Computed values

| crystal | symmetry | case | functional | result |
|---|---|---|---|---|
| CuAg2SbSe4 | I-42m | - | r2SCAN+rVV10 | sunlight absorbed by an opaque piece 70 %; daylight through a 10 nm film 63 %; width of hyperbolic range 0.00 eV; mean interband ε2 from 800 to 2500 nm 11 |
| Zn4Rh5Nb | P4/mmm | - | r2SCAN | mean interband ε2 from 800 to 2500 nm 35 |
| ScZn11Ge | C2/m | - | r2SCAN | colour CIELAB (L*) 87; colour CIELAB (a*) 0.00; colour CIELAB (b*) -1; colour CIELAB (C*) 1 |
| InRh5Sc6 | Immm | - | r2SCAN | electrons per atom (filled shells, In 5p) 2.6; band centre from the Fermi level (filled shells, In 5p) -2.69 eV |
| lanthanum indate | R-3c | - | r2SCAN | electron mass (in the ab plane) 0.60 m_e; electron mass (along c) 0.41 m_e |
| HgNa4I4 | I4/m | - | r2SCAN shifted to the HSE06 gap + SOC | refractive index at long wavelengths 1.86; electronic permittivity 3.47; refractive index at 589 nm 1.93; birefringence at long wavelengths 0.014; birefringence at 589 nm 0.021; Abbe number 18 |
| C4H12Cl4FeN | Pma2 | - | r2SCAN+rVV10 | net magnetic moment 0.00 μB per atom |
| InPuSnCl6 | P42nm | - | r2SCAN+U | nearest neighbours (Pu–Cl) 2.74 Å; nearest neighbours (Sn–Cl) 2.85 Å; nearest neighbours (In–Cl) 3.09 Å |
| Ru4MnVSi2 | R-3m | - | r2SCAN | interband ε2 (0.5 eV) 19; interband ε2 (0.75 eV) 14; interband ε2 (1 eV) 11; interband ε2 (1.25 eV) 14; interband ε2 (1.5 eV) 17; interband ε2 (2 eV) 28 |
| Sn4AgMg3Sr2 | P-4m2 | - | r2SCAN | states at the Fermi level per eV per atom of its element (Sr 4d) 0.28; states at the Fermi level per eV per atom of its element (Ag 4d) 0.076; states at the Fermi level per eV per atom of its element (Sn 5s) 0.032; states at the Fermi level per eV per atom of its element (Sn 5p) 0.45 |
| B8O | Pm | - | r2SCAN shifted to the HSE06 gap | refractive index at 589 nm (at 22° from c) 2.57; refractive index at 589 nm (at 25° from a) 2.58; refractive index at 589 nm (along b) 2.59 |
| NiGaB2O6 | P-1 | - | r2SCAN+U | hole mass (at 11° from b) 2.0 m_e; hole mass (at 10° from c) 3.0 m_e; hole mass (at 2° from the normal to the bc plane) 6.7 m_e |
| PtLa4PS2 | P2/m | - | r2SCAN+rVV10 | mean interband ε2 from 800 to 2500 nm 16 |
| HfZrMnCo | F-43m | - | r2SCAN | mean Bader charge (Hf) 1.19 e; mean Bader charge (Zr) 1.27 e; mean Bader charge (Mn) -1.16 e; mean Bader charge (Co) -1.29 e |
| aluminum nitride | P4_2/mnm | - | r2SCAN | nearest neighbours (Al–N) 1.86 Å |
| SnAlSr2 | P2_1/m | 119Sn Mössbauer spectroscopy | r2SCAN | isomer shift against CaSnO3 or SnO2 (Sn) 1.87 mm/s; quadrupole splitting (Sn) -0.22 mm/s; field gradient Vzz (Sn) 2.43 ×10²¹ V/m²; field gradient's asymmetry (Sn) 0.65 |